First-principles data

crystal	system	method	remark	initial-state ΔBE(O 1s) vs. the O mean in the defect-free film [eV]	O 1s binding energy shift in the initial-state approximation, relative to the same atom without the defect [eV]
amorphous In-Ga oxide (In:Ga = 1:5)	O atom (bonded to 3 Ga; 3.64 Å from the defect) at interstitial H (charge +1; as a hydroxyl; nearest metals Ga at 2.3 Å, Ga at 2.4 Å, Ga at 2.5 Å, In at 3.1 Å and In at 3.2 Å)	r²SCAN	not checked against measurements; a learned potential made the glass; without the cell's charged background, about 0.2 eV higher per unit of positive charge; with the core hole its sign may differ	0.11	0.22
amorphous oxide with a metal composition of In:Ga:Zn = 1:2:1	O atom (bonded to 2 Ga and 1 Zn; 2.92 Å from the defect) at an O vacancy holding two H (charge +2; as one H on metal and a hydroxyl; the missing O was bonded to 1 Ga and 3 Zn; nearest metals Zn at 1.8 Å, Zn at 1.9 Å, Zn at 2.1 Å, Ga at 2.4 Å and In at 3.4 Å)	r²SCAN	not checked against measurements; a learned potential made the glass; without the cell's charged background, about 0.2 eV higher per unit of positive charge; with the core hole its sign may differ	0.35	0.50
amorphous oxide with a metal composition of In:Ga:Zn = 2:1:1	O atom (bonded to 2 In and 2 Zn; 3.18 Å from the defect) at an O vacancy holding two H (charge 0; as two H on metals; the missing O was bonded to 2 In and 2 Zn; nearest metals Zn at 2.0 Å, In at 2.1 Å, In at 2.2 Å, Zn at 2.5 Å and Zn at 3.4 Å)	r²SCAN	not checked against measurements; a learned potential made the glass; with the core hole its sign may differ	0.26	-0.05
a-InZnO (In:Zn = 1:1)	O atom (bonded to 1 In and 3 Zn; 3.69 Å from the defect) at interstitial H (charge +1; as a hydroxyl; nearest metals Zn at 2.4 Å, Zn at 2.6 Å, In at 2.6 Å, In at 2.8 Å and In at 3.0 Å)	r²SCAN	not checked against measurements; a learned potential made the glass; without the cell's charged background, about 0.2 eV higher per unit of positive charge; with the core hole its sign may differ	0.70	0.28
amorphous oxide with a metal composition of In:Ga:Zn = 4:2:3	O atom (neighbours Zn at 1.90 Å (which has 4 O), In at 2.13 Å (5 O), In at 2.15 Å (6 O); 2.57 Å from the defect) at interstitial H (charge -1; as H on metal; nearest metals Zn at 1.6 Å, In at 2.1 Å, In at 2.9 Å, In at 3.0 Å and In at 3.1 Å)	r²SCAN	not checked against measurements; a learned potential made the glass; usually not the lowest form at this charge; without the cell's charged background, about 0.2 eV higher per unit of positive charge; with the core hole its sign may differ	-0.73	-1.09
amorphous oxide with a metal composition of In:Ga:Zn = 4:1:1	O atom (bonded to 2 In and 1 Ga; 3.18 Å from the defect) at an O vacancy (charge +2; the missing O was bonded to 3 In and 1 Ga; nearest metals In at 2.2 Å, In at 2.3 Å, In at 2.4 Å, Ga at 2.4 Å and In at 3.1 Å)	r²SCAN	not checked against measurements; a learned potential made the glass; without the cell's charged background, about 0.2 eV higher per unit of positive charge; with the core hole its sign may differ	0.20	0.39
amorphous In-Ga-Zn oxide (In:Ga:Zn = 2:3:1)	O atom (bonded to 2 In, 1 Ga and 1 Zn; 3.32 Å from the defect) at an O vacancy (charge +2; the missing O was bonded to 1 In, 1 Ga and 1 Zn; nearest metals In at 2.8 Å, Zn at 2.9 Å, Ga at 3.1 Å, In at 3.3 Å and Ga at 3.5 Å)	r²SCAN	not checked against measurements; a learned potential made the glass; includes a lasting rearrangement of the glass; without the cell's charged background, about 0.2 eV higher per unit of positive charge; with the core hole its sign may differ	0.24	0.10
amorphous oxide with a metal composition of In:Ga:Zn = 2:2:1	O atom (bonded to 2 In, 1 Ga and 1 Zn; to 1 In, 1 Ga and 1 Zn without the defect; 3.24 Å from the defect) at interstitial H (charge -1; as a hydroxyl; nearest metals Ga at 2.4 Å, In at 2.6 Å, In at 2.7 Å, In at 3.2 Å and In at 3.2 Å)	r²SCAN	not checked against measurements; a learned potential made the glass; metals trap two of the electrons, and in HSE06 such forms are almost never as stable as charge +1; includes a lasting rearrangement of the glass; without the cell's charged background, about 0.2 eV higher per unit of positive charge; with the core hole its sign may differ	-0.33	-0.06
amorphous oxide with a metal composition of In:Ga:Zn = 3:1:2	O atom (bonded to 3 In and 1 Zn; 3.23 Å from the defect) at interstitial H (charge -1; as H on metal; nearest metals Zn at 1.7 Å, In at 1.9 Å, In at 2.8 Å, Zn at 3.0 Å and Zn at 3.2 Å)	r²SCAN	not checked against measurements; a learned potential made the glass; usually not the lowest form at this charge; includes a lasting rearrangement of the glass; without the cell's charged background, about 0.2 eV higher per unit of positive charge; with the core hole its sign may differ	0.90	0.09
amorphous oxide with a metal composition of In:Ga:Zn = 3:1:1	O atom (bonded to 2 In and 1 Ga; 3.51 Å from the defect) at an O vacancy holding one H (charge +1; as H on metal; the missing O was bonded to 3 In; nearest metals In at 2.1 Å, In at 2.1 Å, In at 2.1 Å, Ga at 3.5 Å and In at 3.8 Å)	r²SCAN	not checked against measurements; a learned potential made the glass; without the cell's charged background, about 0.2 eV higher per unit of positive charge; with the core hole its sign may differ	0.07	0.01
amorphous oxide with a metal composition of In:Ga:Zn = 1:1:2	O atom (bonded to 1 Ga and 2 Zn; 3.32 Å from the defect) at an O vacancy (charge 0; the missing O was bonded to 2 In and 2 Zn; nearest metals Zn at 1.7 Å, In at 1.7 Å, In at 2.3 Å, Zn at 3.0 Å and Ga at 3.5 Å)	r²SCAN	not checked against measurements; a learned potential made the glass; the structure isn't a minimum in HSE06; with the core hole its sign may differ	0.15	0.18
amorphous InGaZnO4 (cooled at 3 K/ps)	O atom (bonded to 3 In and 1 Ga; 3.32 Å from the defect) at an O vacancy (charge +2; the missing O was bonded to 3 In; nearest metals In at 1.9 Å, In at 2.3 Å, In at 2.3 Å, Ga at 3.0 Å and Ga at 3.5 Å)	r²SCAN	not checked against measurements; a learned potential made the glass; without the cell's charged background, about 0.2 eV higher per unit of positive charge; with the core hole its sign may differ	-0.08	-0.07